Simulation summary

compound	space group	case	method	hole conductivity effective mass (directional harmonic mean) [m0]
GaAlP2	P-4m2	+1% biaxial strain in the (001) plane, other dimensions held	TASK	0.310
CaSc2ZrO6	R32, #155	-	PBE	0.812